Computed values

At the HSE12s level, the (10-10) trigonal Li3LaAs2 surface (space group No. 164) (film 7.5 angstroms in thickness) shows a theoretical band gap of 1.0 eV.

According to r2SCAN, the (100) tetragonal HfIr8 surface (space group No. 139) (film 8.2 angstroms in thickness) has a work function of 4.8 eV.

At the HSE06 level, a substitutional gold impurity at the palladium site (Au_Pd) in rhombohedral Mg3Pd3In (space group No. 166) (1 out of 12) shows a substitution energy of 0.9 eV.

According to HSE06+D3(BJ), a neutral sulfur vacancy defect (Vac_S) (site 2 of 5) in trigonal Hf4TiS10 (space group No. 164) (45-atom supercell) has a theoretical gap between filled and empty levels of 0.299 eV, a net spin moment of the cell of 2 μB and a largest spin moment on one atom of 0.549 μB.

At the r²SCAN+D3(BJ) level, the (100) tetragonal Cs2IrFCl5 surface (space group No. 107) (film 10.7 angstroms in thickness) (remark: doubtful: the smearing may have much effect on the result) shows an electron affinity of 6.0 eV.

At the PBEsol level, W3MoN4 (space group Pmn21) shows a lowest optical phonon at the zone centre (negative if imaginary) of 58.41 cm⁻¹.

At the r²SCAN+SOC level, the (010) orthorhombic HfPt3Pd4 surface (space group No. 71) (film 9.9 angstroms in thickness) (remark: doubtful: it includes the strain energy of another functional's geometry) shows a surface energy of 2.0 J/m².

According to LDA, a neutral interstitial hydrogen atom (H_i) in monoclinic Ti3VGe4Si4 (space group No. 5) (36-atom supercell) has a density of states within about 0.4 eV of the Fermi level of 0.351 states/eV per atom.

At the r²SCAN+SOC level, a substitutional silicon impurity at the antimony site (Si_Sb) in trigonal InSb (space group No. 156) (1 out of 18) (remark: doubtful: it includes the strain energy of another functional's geometry) shows a substitution energy of 1.1 eV.

According to r²SCAN-L, a substitutional antimony impurity at the palladium site (Sb_Pd) (site 2 of 2) in orthorhombic Pd2Al (space group No. 62) (1 out of 16) (remark: doubtful: it includes the strain energy of another functional's geometry) has a substitution energy of 1.6 eV.

According to LAK, rhombohedral LaGaO3 has a theoretical widest gap near the Fermi level of 4.825 eV and a theoretical gap between filled and empty levels of 4.825 eV. As measured, LaGaO3 (orthorhombic perovskite, Pnma) has a band gap of 4.4 eV.

At the PBEsol level, the (001) surface of W4MoSi10 (space group C2/m) (14.8 Å film) shows a work function of 5.1 eV.